Simulation summary

- PtPd4RuSi3 (Pm): DFT (PBEsol) Ru-site bond length averaged over the 11 nearest neighbours 2.733 Å